DFT results

Ti3NbAl2 [P-3m1] was studied in r²SCAN (remark: without LO-TO splitting), where its top zone-centre optical mode equals 355 cm^-1. Within r2SCAN+D3(BJ), K3AuO2 [Ibam] (remark: without LO-TO splitting) is found to have a top zone-centre optical mode of 504 cm^-1. Within r²SCAN, ZnAg₂SiSSe₃ [Cm] (-0.8% equibiaxial strain in (100)) (remark: without LO-TO splitting) is found to have a top zone-centre optical mode of 472 cm^-1. ordered In₀.₁₂₅Ga₀.₈₇₅Se₀.₇₅S₀.₂₅ [P3m1] (uniaxial strain ε = -2% along [11-20]) was studied in rVV10 (remark: without LO-TO splitting), where its top zone-centre optical mode equals 308 cm^-1. Within MACE-MPA-0 (machine-learned potential), MgRhCuZn [Pmmm] (remark: without LO-TO splitting) is found to have a top zone-centre optical mode of 290 cm^-1. CsHSe [Pm] was studied in rev-vdW-DF2 (remark: without LO-TO splitting), where its top zone-centre optical mode equals 2210 cm^-1. NbLa₂KO₆ [C2/m] (+1.5% equibiaxial strain in (010)) was studied in HSE06 (remark: without LO-TO splitting), where its top zone-centre optical mode equals 801 cm^-1. MoZrS₄ [Pmmn] was studied in GFN1-xTB (tight binding) (remark: doubtful: it relaxed to a cell whose proportions differ from the given one's by over 8%; without LO-TO splitting), where its top zone-centre optical mode equals 341 cm^-1. Within r²SCAN, ordered Hg₀.₂Zn₀.₈Te [R3m] (P = 1.5 GPa) (remark: without LO-TO splitting) is found to have a top zone-centre optical mode of 202 cm^-1. Within GGA-PBEsol, Sn₂LiI₅ [C2] ([100] axis strained by +2%, remaining dimensions unchanged) (remark: without LO-TO splitting) is found to have a top zone-centre optical mode of 216 cm^-1. Within r2SCAN+D3(BJ), AlAsSe₃ [C2/m] (remark: without LO-TO splitting) is found to have a top zone-centre optical mode of 399 cm^-1. Within PET-OMat-S (machine-learned potential), In₂CuAgTe₄ [I-42m] (-1% equibiaxial strain in (001)) (remark: without LO-TO splitting) is found to have a top zone-centre optical mode of 168 cm^-1.